Computed values

1. TlNbO4 (P2/c): r²SCAN+rVV10 enthalpy of formation -2.09 eV/atom
2. Na3NO4 (R3c): PBEsol enthalpy of formation -1.09 eV/atom
3. Ga2Ru2LaCa (P4mm): r2SCAN enthalpy of formation -0.51 eV/atom
4. Ga5BeTe6 (Cm): r2SCAN enthalpy of formation -0.37 eV/atom
5. Bi2Ac2K2O (I4/mmm): r²SCAN+rVV10 enthalpy of formation -1.46 eV/atom
6. RhCuSn (P63/mmc): r2SCAN enthalpy of formation -0.17 eV/atom
7. Pr2Co2Si2I (I4/mmm): r2SCAN enthalpy of formation -0.83 eV/atom
8. MnBrCl (Pmm2): r²SCAN+rVV10 enthalpy of formation -1.36 eV/atom
9. Fe2AsS3 (P21): r2SCAN enthalpy of formation -0.37 eV/atom
10. Ni2LuGe2 (I4/mmm): r2SCAN enthalpy of formation -0.65 eV/atom
11. Au2Zr6O (Fm-3m): r2SCAN enthalpy of formation -0.83 eV/atom
12. BiSbCl6 (R3): HSE06+D3 enthalpy of formation -1.01 eV/atom
13. Pb5Rh3Rb2 (R-3m): PBE enthalpy of formation -0.11 eV/atom
14. Hf9Pb3C7 (P3m1), no spin: r²SCAN+rVV10 enthalpy of formation -0.90 eV/atom
15. InBaLi3O4 (P42/m): r2SCAN enthalpy of formation -2.12 eV/atom
16. melilite-type ZnSr2Ge2OS6: r2SCAN enthalpy of formation -1.45 eV/atom
17. ZnCs2F4 (I4/mmm): r2SCAN enthalpy of formation -2.84 eV/atom
18. RhCeAs (Pnma): r²SCAN+rVV10 enthalpy of formation -1.24 eV/atom
19. PtIr2OsNi2 (P4/mmm): r2SCAN enthalpy of formation -0.02 eV/atom
20. C15 Al2Sc (Fd-3m): r2SCAN enthalpy of formation -0.53 eV/atom [expt.: formation enthalpy -141.6 kJ/mol (reaction calorimetry)]
21. delta-YH2: r2SCAN enthalpy of formation -0.80 eV/atom [expt.: formation enthalpy -226 kJ/mol (from hydrogen-saturated metal and H2 gas, van't Hoff plot)]
22. Sn3InRh2 (Cmmm): r2SCAN enthalpy of formation -0.38 eV/atom
23. BaTh2IrPt2 (Cmcm): PBE enthalpy of formation -0.90 eV/atom
24. LaH2 (P-3m1): r²SCAN+rVV10 enthalpy of formation -0.40 eV/atom [expt.: LaH2 (phase not stated): formation enthalpy -208 kJ/mol (from hydrogen-saturated metal and H2 gas, van't Hoff plot)]